Simulation summary

crystal  theory  shortest bond from adsorbate Ta to surface N [Å]  shortest bond from adsorbate Ta to surface Ta [Å]  shortest bond from adsorbate O to surface Ta [Å]  shortest bond from adsorbate N to surface Ta [Å]  longest Ta-O bond length within the adsorbate [Å]  longest C-O bond length within the adsorbate [Å]
Ta(CH₃OH)(CH₃O)₃(NH₂)(ads) on nitrogen-terminated ε-TaN(101̄1)  rev-vdW-DF2  2.19  2.91  2.07  2.17  2.21  1.45